Calculated properties

triclinic CuO6V2, double counting: following, kelvin: 600 / r²SCAN+DMFT at 600 K, paramagnetic / maximum single-axis long-lived local moment of the paramagnetic phase from DMFT: 0.80 μB / maximum instantaneous local moment along a single axis (DMFT): 0.93 μB
monoclinic wolframite-type CuO4W, double counting: following, kelvin: 600 / r²SCAN+DMFT at 600 K, paramagnetic / maximum single-axis long-lived local moment of the paramagnetic phase from DMFT: 0.86 μB / maximum instantaneous local moment along a single axis (DMFT): 0.95 μB
Ca4CoO6 (R-3c), double counting: following, kelvin: 600 / r²SCAN+DMFT at 600 K, paramagnetic / maximum single-axis long-lived local moment of the paramagnetic phase from DMFT: 0.97 μB / maximum instantaneous local moment along a single axis (DMFT): 1.53 μB